At the GLLB-SC level, CuGaI4 [I-4] shows an electron effective mass of 0.76 m0.